DFT results

Formula & Case & Theory & Remark & Dopant solution energy (rocksalt SrO consumed, monoclinic HfO$_2$ formed) [eV per Sr] & Doping-induced shift of the dopant-side vacuum level relative to the far-side vacuum level [eV] \\
\hline
isolated slab with 6 metal-atom layers built from bulk antipolar Pbca Hf$_{0.5}$Zr$_{0.5}$O$_2$ in the (001) orientation & hkl in the 10.0 × 5.2 × 5.1 Å setting, alternating-plane Hf/Zr ordering, unpassivated, 1 Sr-substituted Hf sites and 1 O vacancy per 53 Å² cell, dopants in the second cation layer & r²SCAN on r²SCAN+rVV10 geometries & not checked against measurements; includes a lasting rearrangement of the host & -0.350 & 2.05 \\